Simulation summary

We ran r2SCAN on magnesium at the Σ5 (210)[001] symmetric tilt grain boundary in fcc aluminum (substituting for Al 1.3 Å from the boundary plane, one solute atom per 0.89 nm²) (remark: this method missed its lab check) and found that its segregation energy from a substitutional site in bulk Al (negative if bound) is 0.13 eV.